First-principles data

- Mg2CuHg3O6 (space group C2/m): MACE-MPA-0 (machine-learned potential) Voigt–Reuss–Hill shear modulus 29.50 GPa, Hill-averaged Young's modulus 79.85 GPa, Voigt-Reuss-Hill Poisson ratio ν_VRH 0.353, isotropic aggregate VP 4.000 km s⁻¹, polycrystalline transverse sound velocity 1.906 km s⁻¹, θD from the mean sound velocity 266.1 K
- HgMg6Te7 (space group I-4m2): MACE-MPA-0 (machine-learned potential) Voigt–Reuss–Hill shear modulus 12.26 GPa, Hill-averaged Young's modulus 32.85 GPa, single-crystal elastic constant C11 54.12 GPa, single-crystal elastic constant C12 19.42 GPa, single-crystal elastic constant C13 29.08 GPa, single-crystal elastic constant C33 43.76 GPa
- VMnFeZn (space group F-43m): MACE-MPA-0 (machine-learned potential) Voigt–Reuss–Hill shear modulus 59.65 GPa, Hill-averaged Young's modulus 157.2 GPa, single-crystal elastic constant C11 183.7 GPa, single-crystal elastic constant C12 123.9 GPa, single-crystal elastic constant C44 94.42 GPa, Voigt-Reuss-Hill Poisson ratio ν_VRH 0.318
- BaPbHf2O6 (space group Fm-3m): SevenNet-l3i5 (machine-learned potential) Voigt–Reuss–Hill shear modulus 90.76 GPa, Hill-averaged Young's modulus 229.1 GPa, single-crystal elastic constant C11 310.7 GPa, single-crystal elastic constant C12 85.39 GPa, single-crystal elastic constant C44 78.51 GPa, Voigt-Reuss-Hill Poisson ratio ν_VRH 0.262